Compound, Method, Remark, Log10 of the forward rate constant in s⁻¹ (200 °C), Log10 of the forward rate constant in s⁻¹ (300 °C), Log10 of the forward rate constant in s⁻¹ (400 °C), "Log10 of the backward rate constant in s⁻¹ (300 °C, per site at unit coverages)"
the reaction Ru(cyclo[C(CH2)CHCHCHCH])(MeCp)* → Ru(MeCp)* + cyclo[C(CH2)CHCHCHCH]* on Ru(0001), harmonic transition-state theory on r2SCAN+rVV10//rev-vdW-DF2, the same calculation in rev-vdW-DF2 missed its lab check on barriers, 12.6, 12.7, 12.8, 4.0